First-principles data

With r²SCAN, we obtain for ordered TiGe0.5Si1.5 (C222_1) a 1D u_rms(Ti) at 0 K of 0.038 Å, a 1D u_rms(Ge) at 0 K of 0.039 Å and a 1D u_rms(Si) at 0 K of 0.049 Å.

With r²SCAN, we obtain for ScZn2 (P6_3/mmc) a 1D u_rms(Sc) at 0 K of 0.049 Å and a 1D u_rms(Zn) at 0 K of 0.045 Å.

With r2SCAN+rVV10, we obtain for OsF6 (Pnma) a 1D u_rms(Os) at 0 K of 0.038 Å and a 1D u_rms(F) at 0 K of 0.073 Å.

With r²SCAN, we obtain for Sr3Mg2Cu2As4 (P-3m1) a 1D u_rms(Sr) at 0 K of 0.043 Å, a 1D u_rms(Mg) at 0 K of 0.056 Å, a 1D u_rms(Cu) at 0 K of 0.048 Å and a 1D u_rms(As) at 0 K of 0.042 Å.

Calculations on Ca11(CN2)2N6 (P4_2/mnm) with r²SCAN yield a 1D u_rms(Ca) at 0 K of 0.050 Å, a 1D u_rms(C) at 0 K of 0.060 Å and a 1D u_rms(N) at 0 K of 0.066 Å.

Calculations on IrS4 (P2_1/c) with r2SCAN+rVV10 yield a 1D u_rms(Ir) at 0 K of 0.031 Å and a 1D u_rms(S) at 0 K of 0.049 Å.

Calculations on SrS4O13 (C2/c) with r²SCAN yield a 1D u_rms(Sr) at 0 K of 0.047 Å, a 1D u_rms(S) at 0 K of 0.049 Å and a 1D u_rms(O) at 0 K of 0.069 Å.

Calculations on Ca6Sn2Ge (P-62m) with r²SCAN yield a 1D u_rms(Ca) at 0 K of 0.057 Å, a 1D u_rms(Sn) at 0 K of 0.043 Å and a 1D u_rms(Ge) at 0 K of 0.048 Å.